At the r²SCAN level, B2 AlCo [Pm-3m] (remark: doubtful) shows a density of states within about 0.4 eV of the Fermi level of 0.361 states/eV per atom.